{"compound": "K3Ca2Cl7", "space_group": "I4/mmm", "method": "revPBE+D3(BJ)", "electron band mass [mₑ]": 0.48}
{"compound": "In2AlP2As", "space_group": "Imm2", "system": "-3% uniaxial strain along [010]", "method": "PBEsol", "orientationally averaged effective hole mass (harmonic average) [mₑ]": 0.180, "strain energy Es [meV per atom]": 6.748, "σ_uniaxial (tensile > 0) [GPa]": -2.953}
{"compound": "CdSb", "space_group": "Pmmm", "method": "r²SCAN", "computed bandgap energy [eV]": 0.0, "observed": "CdSb (orthorhombic, Pbca): band gap = 0.48 eV"}
{"compound": "AlVO3", "space_group": "R32, no. 155", "method": "revPBE", "remark": "doubtful: it includes the strain energy of another functional's geometry", "formation energy from the elements [eV atom⁻¹]": -2.5}